[HSE06] alpha-Al2O3 (R-3c), Hf on Al's site next to a vacancy of O, charge 0, spin 1/2, about C1 symmetry, nucleus: Al with 5 O at 1.88 to 2.02 Å, 2.91 Å from the atom with the most spin: quadrupole coupling constant CQ(²⁷Al) = -6.23 MHz, asymmetry parameter η = 0.42, atomic spin population (Voronoi partitioning) = 0.103 electrons, local s-channel spin population (PAW-sphere projection) = 0.019 electrons, p-projected spin magnetization within the atom's PAW sphere = 0.019 electrons, d-orbital spin population in the atom's PAW sphere = 0.005 electrons